Simulation summary

Within DFT-r2SCAN, Mg3Zn4S5Se2 (R3m) is found to have a calculated smallest direct gap of 2.455 eV. Within GFN1-xTB (tight binding), Ga4BAs5 (I-4m2) (+2% uniaxial strain along [100]) is found to have a volume of 21.8 Å³ per atom. Within PBEsol+D3, AgAuAl2O4 (P-6m2) is found to have an elastic constant C13 of 81.16 GPa, an elastic constant C33 of 519.1 GPa, an elastic constant C44 of 4.90 GPa and a Poisson's ratio (Hill average) of 0.377. P2Se (P21/m) was studied in PET-OMat-S+D3(BJ) (machine-learned potential), where its energy of formation equals -0.02 eV per atom.